DFT results

Task: estimate the DFT (r2SCAN) result for an O atom (bonded to 4 In; 3.58 Å from the defect) at interstitial H (charge -1; as H on metal; nearest metals In at 1.8 Å, In at 2.0 Å, Ga at 3.2 Å, Zn at 3.3 Å and Ga at 3.5 Å) in amorphous In-Ga-Zn-O (In:Ga:Zn = 3:1:1) (remark: not checked against measurements; a learned potential made the glass; usually not the lowest form at this charge; without the cell's charged background, about 0.2 eV higher per unit of positive charge; with the core hole its sign may differ).
Answer: initial-state O 1s binding-energy shift (relative to its element's mean in the defect-free film) 0.08 eV and initial-state O 1s binding-energy shift (relative to the same atom without the defect) -0.03 eV

Q: What does DFT (r2SCAN) give for an O atom (bonded to 3 Ga; 2.95 Å from the defect) at an O vacancy with one H 2.2 Å away (charge -1; as H on metal; the missing O was bonded to 2 Ga and 1 Zn; the metals nearest to the vacant site are Ga at 1.6 Å, Ga at 1.7 Å, Zn at 2.4 Å, Ga at 3.0 Å and Ga at 3.1 Å) in amorphous Ga-Zn oxide (Ga:Zn = 5:1) (remark: not checked against measurements; a learned potential made the glass; metals trap two of the electrons; without the cell's charged background, about 0.2 eV higher per unit of positive charge; with the core hole its sign may differ)?
A: The initial-state O 1s binding-energy shift (relative to its element's mean in the defect-free film) is -0.39 eV and the initial-state O 1s binding-energy shift (relative to the same atom without the defect) is -0.07 eV.

Task: estimate the DFT (r2SCAN) result for an O atom (bonded to 3 In and 1 Ga; to 2 In and 1 Ga without the defect; 3.74 Å from the defect) at an O vacancy holding one H (charge -1; as H on metal; the missing O was bonded to 2 In and 1 Ga; nearest metals In at 1.8 Å, In at 1.8 Å, Ga at 2.1 Å, In at 3.1 Å and Ga at 3.2 Å) in amorphous In-Ga-Zn-O (In:Ga:Zn = 4:2:3) (remark: not checked against measurements; a learned potential made the glass; it may ionize in a larger cell; metals trap two of the electrons, and in HSE06 such forms are almost never as stable as charge +1; without the cell's charged background, about 0.2 eV higher per unit of positive charge; with the core hole its sign may differ).
Answer: initial-state O 1s binding-energy shift (relative to its element's mean in the defect-free film) 0.23 eV and initial-state O 1s binding-energy shift (relative to the same atom without the defect) 0.11 eV

Task: estimate the DFT (r2SCAN) result for an O atom (bonded to 2 Ga and 2 Zn; to 2 Ga and 1 Zn without the defect; 2.70 Å from the defect) at an O vacancy (charge +2; the missing O was bonded to 2 Ga and 1 Zn; nearest metals Zn at 1.5 Å, Ga at 2.1 Å, Ga at 2.9 Å, Zn at 3.1 Å and Ga at 3.3 Å) in amorphous gallium-zinc oxide (1:1 Ga:Zn) (remark: not checked against measurements; a learned potential made the glass; includes a lasting rearrangement of the glass; without the cell's charged background, about 0.2 eV higher per unit of positive charge; with the core hole its sign may differ).
Answer: initial-state O 1s binding-energy shift (relative to its element's mean in the defect-free film) 0.79 eV and initial-state O 1s binding-energy shift (relative to the same atom without the defect) 0.47 eV

Q: What does DFT (r2SCAN) give for an O atom (bonded to 2 Ga and 1 Zn; 3.98 Å from the defect) at interstitial H (charge +1; as a hydroxyl; nearest metals Ga at 2.4 Å, Zn at 2.6 Å, Ga at 2.7 Å, Ga at 3.3 Å and In at 3.4 Å) in amorphous In-Ga-Zn-O (In:Ga:Zn = 1:2:1) (remark: not checked against measurements; a learned potential made the glass; without the cell's charged background, about 0.2 eV higher per unit of positive charge; with the core hole its sign may differ)?
A: The initial-state O 1s binding-energy shift (relative to its element's mean in the defect-free film) is -0.01 eV and the initial-state O 1s binding-energy shift (relative to the same atom without the defect) is -0.01 eV.

Task: estimate the DFT (r2SCAN) result for an O atom (bonded to 3 In; 3.32 Å from the defect) at an O vacancy with one H 4.3 Å away (charge -1; as H on metal; the missing O was bonded to 1 In and 2 Ga; the metals nearest to the vacant site are Ga at 1.6 Å, Ga at 1.7 Å, In at 1.8 Å, Ga at 2.7 Å and Ga at 4.2 Å) in amorphous In-Ga oxide (In:Ga = 1:1) (remark: not checked against measurements; a learned potential made the glass; metals trap two of the electrons, and in HSE06 such forms are almost never as stable as charge +1; without the cell's charged background, about 0.2 eV higher per unit of positive charge; with the core hole its sign may differ).
Answer: initial-state O 1s binding-energy shift (relative to its element's mean in the defect-free film) -0.55 eV and initial-state O 1s binding-energy shift (relative to the same atom without the defect) -0.15 eV

Task: estimate the DFT (r2SCAN) result for an O atom (bonded to 2 Ga and 1 Zn; 2.48 Å from the defect) at interstitial H (charge -1; as H on metal; nearest metals Zn at 1.6 Å, Ga at 1.9 Å, Ga at 2.7 Å, Zn at 2.7 Å and Zn at 3.6 Å) in amorphous In-Ga-Zn-O (In:Ga:Zn = 1:3:2) (remark: not checked against measurements; a learned potential made the glass; usually not the lowest form at this charge; without the cell's charged background, about 0.2 eV higher per unit of positive charge; with the core hole its sign may differ).
Answer: initial-state O 1s binding-energy shift (relative to its element's mean in the defect-free film) -0.33 eV and initial-state O 1s binding-energy shift (relative to the same atom without the defect) -0.19 eV

Task: estimate the DFT (r2SCAN) result for an O atom (bonded to 3 In; 3.29 Å from the defect) at interstitial H (charge -1; as H on metal; nearest metals In at 1.9 Å, In at 2.0 Å, In at 2.8 Å, In at 3.3 Å and In at 3.6 Å) in non-crystalline In$_2$O$_3$ (remark: not checked against measurements; a learned potential made the glass; usually not the lowest form at this charge; without the cell's charged background, about 0.2 eV higher per unit of positive charge; with the core hole its sign may differ).
Answer: initial-state O 1s binding-energy shift (relative to its element's mean in the defect-free film) -0.15 eV and initial-state O 1s binding-energy shift (relative to the same atom without the defect) -0.14 eV

Q: What does DFT (r2SCAN) give for an O atom (bonded to 1 In and 3 Zn; 3.88 Å from the defect) at interstitial H (charge -1; as H on metal; nearest metals Ga at 1.8 Å, In at 1.9 Å, Ga at 2.6 Å, In at 2.8 Å and Zn at 3.5 Å) in amorphous InGaZnO4 (cooled at 3 K/ps) (remark: not checked against measurements; a learned potential made the glass; usually not the lowest form at this charge; includes a lasting rearrangement of the glass; without the cell's charged background, about 0.2 eV higher per unit of positive charge; with the core hole its sign may differ)?
A: The initial-state O 1s binding-energy shift (relative to its element's mean in the defect-free film) is -0.10 eV and the initial-state O 1s binding-energy shift (relative to the same atom without the defect) is -0.03 eV.

Task: estimate the DFT (r2SCAN) result for an O atom (bonded to 3 In and 1 Zn; 2.75 Å from the defect) at an O vacancy with one H 3.8 Å away (charge -1; as H on metal; the missing O was bonded to 3 In and 1 Zn; the metals nearest to the vacant site are Zn at 1.8 Å, In at 1.8 Å, In at 2.2 Å, Zn at 2.9 Å and In at 3.2 Å) in amorphous indium-zinc oxide (2:1 In:Zn) (remark: not checked against measurements; a learned potential made the glass; it may ionize in a larger cell; metals trap two of the electrons, and in HSE06 such forms are almost never as stable as charge +1; without the cell's charged background, about 0.2 eV higher per unit of positive charge; with the core hole its sign may differ).
Answer: initial-state O 1s binding-energy shift (relative to its element's mean in the defect-free film) 0.00 eV and initial-state O 1s binding-energy shift (relative to the same atom without the defect) 0.06 eV

Task: estimate the DFT (r2SCAN) result for an O atom (bonded to 1 In and 3 Zn; 3.12 Å from the defect) at an O vacancy holding two H (charge 0; as two H on metals; the missing O was bonded to 4 Zn; nearest metals Zn at 1.9 Å, Zn at 1.9 Å, Zn at 1.9 Å, Zn at 2.2 Å and Ga at 3.5 Å) in amorphous In-Ga-Zn-O (In:Ga:Zn = 5:1:6) (remark: not checked against measurements; a learned potential made the glass; with the core hole its sign may differ).
Answer: initial-state O 1s binding-energy shift (relative to its element's mean in the defect-free film) 0.04 eV and initial-state O 1s binding-energy shift (relative to the same atom without the defect) -0.08 eV

Q: What does DFT (r2SCAN) give for an O atom (bonded to 3 In and 1 Zn; 3.46 Å from the defect) at an O vacancy (charge 0; the missing O was bonded to 1 In and 2 Zn; nearest metals In at 1.2 Å, Zn at 1.8 Å, Zn at 1.8 Å, In at 3.4 Å and Zn at 3.5 Å) in amorphous indium-zinc oxide (1:1 In:Zn) (remark: not checked against measurements; a learned potential made the glass; with the core hole its sign may differ)?
A: The initial-state O 1s binding-energy shift (relative to its element's mean in the defect-free film) is 0.35 eV and the initial-state O 1s binding-energy shift (relative to the same atom without the defect) is 0.01 eV.

Q: What does DFT (r2SCAN) give for an O atom (bonded to 2 In and 2 Zn; 3.28 Å from the defect) at interstitial H (charge +1; as a hydroxyl; nearest metals Zn at 2.4 Å, Zn at 2.4 Å, Zn at 2.5 Å, Zn at 2.6 Å and In at 2.6 Å) in amorphous indium-zinc oxide (1:2 In:Zn) (remark: not checked against measurements; a learned potential made the glass; without the cell's charged background, about 0.2 eV higher per unit of positive charge; with the core hole its sign may differ)?
A: The initial-state O 1s binding-energy shift (relative to its element's mean in the defect-free film) is -0.19 eV and the initial-state O 1s binding-energy shift (relative to the same atom without the defect) is 0.03 eV.

Task: estimate the DFT (r2SCAN) result for an O atom (bonded to 2 In and 2 Zn; 2.81 Å from the defect) at interstitial H (charge +1; as a hydroxyl; nearest metals Zn at 2.4 Å, Zn at 2.5 Å, Zn at 2.5 Å, In at 2.6 Å and In at 3.0 Å) in amorphous In-Ga-Zn oxide (In:Ga:Zn = 2:1:2) (remark: not checked against measurements; a learned potential made the glass; includes a lasting rearrangement of the glass; without the cell's charged background, about 0.2 eV higher per unit of positive charge; with the core hole its sign may differ).
Answer: initial-state O 1s binding-energy shift (relative to its element's mean in the defect-free film) -0.19 eV and initial-state O 1s binding-energy shift (relative to the same atom without the defect) 0.10 eV

Task: estimate the DFT (r2SCAN) result for an O atom (bonded to 1 In and 2 Ga; 2.66 Å from the defect) at an O vacancy holding one H (charge +1; as H on metal; the missing O was bonded to 3 Ga; nearest metals Ga at 1.6 Å, Ga at 2.8 Å, Ga at 2.9 Å, In at 3.1 Å and Ga at 3.5 Å) in amorphous indium-gallium oxide (1:2 In:Ga) (remark: not checked against measurements; a learned potential made the glass; without the cell's charged background, about 0.2 eV higher per unit of positive charge; with the core hole its sign may differ).
Answer: initial-state O 1s binding-energy shift (relative to its element's mean in the defect-free film) 0.22 eV and initial-state O 1s binding-energy shift (relative to the same atom without the defect) -0.12 eV

Task: estimate the DFT (r2SCAN) result for an O atom (bonded to 3 Ga; 2.72 Å from the defect) at an O vacancy holding two H (charge +2; as one H on metal and a hydroxyl; the missing O was bonded to 2 Ga and 1 Zn; nearest metals Ga at 1.9 Å, Ga at 2.2 Å, Zn at 2.6 Å, Ga at 3.0 Å and Ga at 3.6 Å) in amorphous In-Ga-Zn-O (In:Ga:Zn = 1:4:1) (remark: not checked against measurements; a learned potential made the glass; without the cell's charged background, about 0.2 eV higher per unit of positive charge; with the core hole its sign may differ).
Answer: initial-state O 1s binding-energy shift (relative to its element's mean in the defect-free film) 0.92 eV and initial-state O 1s binding-energy shift (relative to the same atom without the defect) 0.79 eV

Q: What does DFT (r2SCAN) give for an O atom (neighbours Ga at 1.80 Å (which has 4 O), Ga at 1.85 Å (3 O), Zn at 1.92 Å (4 O); 2.8 Å from the defect) at an O vacancy holding one H (charge -1; as H on metal; the missing O was bonded to 3 Ga; nearest metals Ga at 1.6 Å, Ga at 1.7 Å, Ga at 2.2 Å, Zn at 3.3 Å and Ga at 3.5 Å) in amorphous gallium-zinc oxide (2:1 Ga:Zn) (remark: not checked against measurements; a learned potential made the glass; metals trap two of the electrons; without the cell's charged background, about 0.2 eV higher per unit of positive charge; with the core hole its sign may differ)?
A: The initial-state O 1s binding-energy shift (relative to its element's mean in the defect-free film) is -0.64 eV and the initial-state O 1s binding-energy shift (relative to the same atom without the defect) is -0.49 eV.

Q: What does DFT (r2SCAN) give for an O atom (bonded to 3 In and 1 Ga; 2.90 Å from the defect) at an O vacancy holding two H (charge 0; as two H on metals; the missing O was bonded to 4 In; nearest metals In at 2.2 Å, In at 2.2 Å, In at 2.2 Å, In at 2.4 Å and In at 3.7 Å) in amorphous In-Ga oxide (In:Ga = 3:1) (remark: not checked against measurements; a learned potential made the glass; with the core hole its sign may differ)?
A: The initial-state O 1s binding-energy shift (relative to its element's mean in the defect-free film) is 0.16 eV and the initial-state O 1s binding-energy shift (relative to the same atom without the defect) is -0.07 eV.

Q: What does DFT (r2SCAN) give for an O atom (bonded to 2 In and 1 Zn; 2.73 Å from the defect) at an O vacancy holding one H (charge +1; as H on metal; the missing O was bonded to 2 Ga and 1 Zn; nearest metals Ga at 1.8 Å, Zn at 1.9 Å, Ga at 2.8 Å, Ga at 3.2 Å and In at 3.5 Å) in amorphous In-Ga-Zn oxide (In:Ga:Zn = 10:1:1) (remark: not checked against measurements; a learned potential made the glass; without the cell's charged background, about 0.2 eV higher per unit of positive charge; with the core hole its sign may differ)?
A: The initial-state O 1s binding-energy shift (relative to its element's mean in the defect-free film) is -0.71 eV and the initial-state O 1s binding-energy shift (relative to the same atom without the defect) is 0.06 eV.

Task: estimate the DFT (r2SCAN) result for an O atom (neighbours Zn at 1.95 Å (which has 4 O), Zn at 2.01 Å (4 O), Zn at 2.02 Å (4 O), In at 2.28 Å (6 O)) in amorphous indium-zinc oxide (1:3 In:Zn) (undefected host, quenched structure no. 5) (remark: not checked against measurements; a learned potential made the glass).
Answer: initial-state O 1s binding-energy shift (relative to its element's mean in the defect-free film) -0.20 eV

Q: What does DFT (r2SCAN) give for an O atom (bonded to 3 In; 3.31 Å from the defect) at an O vacancy holding one H (charge -1; as H on metal; the missing O was bonded to 2 In and 1 Ga; nearest metals In at 1.6 Å, Ga at 1.8 Å, In at 2.2 Å, In at 3.5 Å and In at 3.5 Å) in amorphous indium-gallium oxide (2:1 In:Ga) (remark: not checked against measurements; a learned potential made the glass; it may ionize in a larger cell; metals trap two of the electrons, and in HSE06 such forms are almost never as stable as charge +1; without the cell's charged background, about 0.2 eV higher per unit of positive charge; with the core hole its sign may differ)?
A: The initial-state O 1s binding-energy shift (relative to its element's mean in the defect-free film) is -0.44 eV and the initial-state O 1s binding-energy shift (relative to the same atom without the defect) is -0.17 eV.

Task: estimate the DFT (r2SCAN) result for an O atom (bonded to 2 In and 2 Ga; 4.00 Å from the defect) at an O vacancy holding one H (charge -1; as H on metal; the missing O was bonded to 4 Ga; nearest metals Ga at 1.4 Å, Ga at 1.8 Å, Ga at 2.3 Å, Ga at 2.5 Å and Ga at 3.3 Å) in amorphous indium-gallium oxide (1:5 In:Ga) (remark: not checked against measurements; a learned potential made the glass; it may ionize in a larger cell; metals trap two of the electrons, and in HSE06 such forms are almost never as stable as charge +1; without the cell's charged background, about 0.2 eV higher per unit of positive charge; with the core hole its sign may differ).
Answer: initial-state O 1s binding-energy shift (relative to its element's mean in the defect-free film) 0.40 eV and initial-state O 1s binding-energy shift (relative to the same atom without the defect) 0.08 eV

Task: estimate the DFT (r2SCAN) result for an O atom (neighbours In at 2.12 Å (which has 6 O), In at 2.19 Å (5 O), In at 2.23 Å (6 O), In at 2.23 Å (5 O); 2.9 Å from the defect) at an O vacancy holding one H (charge +1; as H on metal; the missing O was bonded to 3 In; nearest metals In at 2.0 Å, In at 2.0 Å, In at 2.2 Å, Zn at 3.3 Å and In at 3.6 Å) in amorphous indium-zinc oxide (5:1 In:Zn) (remark: not checked against measurements; a learned potential made the glass; without the cell's charged background, about 0.2 eV higher per unit of positive charge; with the core hole its sign may differ).
Answer: initial-state O 1s binding-energy shift (relative to its element's mean in the defect-free film) 0.34 eV and initial-state O 1s binding-energy shift (relative to the same atom without the defect) 0.51 eV

Q: What does DFT (r2SCAN) give for an O atom (bonded to 1 In and 2 Ga; to 2 Ga without the defect; 3.19 Å from the defect) at interstitial H (charge +1; as a hydroxyl; nearest metals Ga at 2.5 Å, In at 2.6 Å, Zn at 2.7 Å, In at 2.8 Å and Ga at 2.8 Å) in amorphous In-Ga-Zn-O (In:Ga:Zn = 2:3:1) (remark: not checked against measurements; a learned potential made the glass; without the cell's charged background, about 0.2 eV higher per unit of positive charge; with the core hole its sign may differ)?
A: The initial-state O 1s binding-energy shift (relative to its element's mean in the defect-free film) is -0.03 eV and the initial-state O 1s binding-energy shift (relative to the same atom without the defect) is -0.09 eV.